r2SCAN+rVV10 gives a single Ru adatom on Mo(110) with Mg in a quarter of its top layer (remark: not checked against measurements; the added element's arrangement is assumed) an adatom migration barrier for hopping in the most favorable direction of 1.736 eV and an exchange diffusion barrier with a surface atom of 1.707 eV.
r2SCAN-D4//ωB97X-D3(BJ) predicts that the gas-phase dissociation LaCl3(SMe2) → LaCl2(SMe2) + Cl (remark: not checked against measurements) has an energy required to break the bond at T = 0 K of 5.51 eV.
HSE06 on r2SCAN geometries gives an In atom (bonded to 4 O; to 5 O without the defect; 2.06 Å from the defect) at an O vacancy (charge 0; the missing O was bonded to 3 In; nearest metals In at 1.7 Å, In at 1.8 Å, In at 2.1 Å, Zn at 3.1 Å and In at 3.2 Å) in amorphous InGaZnO4 (remark: such values missed their lab check, which had only other elements; a learned potential made the glass) a ¹¹⁵In quadrupolar coupling constant C_Q of 197 MHz.
HSE06-D3(BJ)//r2SCAN+rVV10 gives the reaction O-H* + Ru(EtCp)(NC4H4) → O-Ru(EtCp)* + pyrrole (Ru(EtCp)(NC4H4) = (ethylcyclopentadienyl)(pyrrolyl)ruthenium) on β-Si3N4(0001) slab carrying 6.0 OH and 6.0 NH surface groups per nm² (in-plane cell area 1.50 nm²) (remark: not checked against measurements; the slab has a lower form) a reaction energy to the adsorbed products, relative to the separated reactants of -0.19 eV, a reaction energy to the fully separated products, referenced to the separated reactants of 0.88 eV and a by-product desorption energy of 1.08 eV.